Computed values

BSCCO-2223 (Sr₂Ca₂Bi₂Cu₃O₁₀) by r2SCAN+U → computed electronic band gap 0.00 eV
Na2LiAsSe4 (I-4) by HSE06 hybrid DFT → computed electronic band gap 1.80 eV
Na₂GeOsO₆ (No. 1) by r2SCAN meta-GGA → computed electronic band gap 0.59 eV
FrSb₂S₄ (No. 2) by r2SCAN+rVV10 → computed electronic band gap 1.46 eV
Co2SeS3 (P-3m1) by HSE06 hybrid DFT → computed electronic band gap 0.00 eV
LiBaVF₆ (No. 5) by HSE06 hybrid DFT → computed electronic band gap 3.73 eV
Ba₄La₂Cu₇O₁₅ (No. 65) by HSE06 hybrid DFT → computed electronic band gap 0.00 eV
ScMgIr (I4mm) by HSE06 hybrid DFT → computed electronic band gap 0.19 eV
K₃CeU₃Te₈ (No. 166) by r2SCAN+rVV10 → computed electronic band gap 0.00 eV
Ba6SeS5 (C2/m) by HSE06 hybrid DFT → computed electronic band gap 3.04 eV
Ag₂HgSnF₈ (No. 10) by HSE06 hybrid DFT → computed electronic band gap 2.65 eV
Y4SnBi3 (Pm-3m) by r2SCAN+rVV10 → computed electronic band gap 0.00 eV
CaRh₃Sn₂ (No. 191) by r2SCAN meta-GGA → computed electronic band gap 0.00 eV
K₃Ca₂TaO₆ (No. 12) by HSE06 hybrid DFT → computed electronic band gap 5.66 eV
RaMgCr₂O₈ (No. 164) by HSE06 hybrid DFT → computed electronic band gap 4.00 eV
Ba2Al2O5 (Imma) by HSE06 hybrid DFT → computed electronic band gap 4.17 eV
YbS₂ (No. 2) by r2SCAN meta-GGA → computed electronic band gap 0.00 eV
NaIn₂PuI₆ (No. 146) by HSE06 hybrid DFT → computed electronic band gap 2.19 eV
RbZn₄(BO₃)₃ (No. 13) by HSE06 hybrid DFT → computed electronic band gap 4.77 eV
Rb₃PaU₃Te₈ (No. 166) by HSE06 hybrid DFT → computed electronic band gap 1.07 eV
GdTbCu2O4 (P-3m1) by HSE06 hybrid DFT (remark: 4f levels left out) → computed electronic band gap 3.92 eV
Fr₂AgInBr₆ (No. 225) by HSE06 hybrid DFT → computed electronic band gap 1.30 eV
BiAuOSe (No. 4) by HSE06 hybrid DFT → computed electronic band gap 1.85 eV
Rb₃TeSe (No. 174) by HSE06 hybrid DFT → computed electronic band gap 1.92 eV